C1 Hf6 N3 in Pm (-1.5% equibiaxial strain in (100)) was studied in r²SCAN (remark: doubtful), where its total energy per atom referenced to zero strain equals 10.72 meV per atom.